## Fe2TeSeS2 in Pm
HSE results
remark: doubtful: it includes the strain energy of another functional's geometry
ΔH_f: -0.07 eV atom⁻¹

## GaIrRuCr in R3m
r²SCAN results
net magnetization: 0.00 μ_B/atom